Ba3SSe2 (P-3m1), -1% equibiaxial strain in (11-20); DFT-LDA; mean atomic volume: 33 Å3/atom
Pb3Sn2Se5 (I4/mmm); GGA-PBEsol; mean atomic volume: 28 Å3/atom
MnIrCoAl (P4222); SevenNet-0 (machine-learned potential); Hill shear modulus: 55.93 GPa; VRH-averaged elastic modulus E: 153.5 GPa; maximum zone-centre phonon frequency ω_max of the modelled cell: 351.4 cm^-1; energy relative to the F-43m ordering: 71.03 meV/atom; Voigt-Reuss-Hill Poisson ratio ν_VRH: 0.373; longitudinal wave velocity of the polycrystalline aggregate: 5.088 km/s
Ni12PtFeCo4 (P-1), ε_[100] = -2%, uniaxial; r²SCAN; magnetic moment: 1.1 μB per atom
Y8Te3 (R-3m); r²SCAN; mean atomic volume: 32 Å3/atom
Na5CsAs2 (Immm); r²SCAN; θ_D from the mean sound velocity: 166.7 K
Ni8N (Fm-3m), ε_[001] = +0.5%, uniaxial; HSE; highest spin magnetic moment among all atomic sites: 0.734 μ_B
Al2Ga2Sc (I4/mmm); WC; density of electronic states g(E) within roughly 0.2 eV on either side of the Fermi level: 0.473 states/eV per atom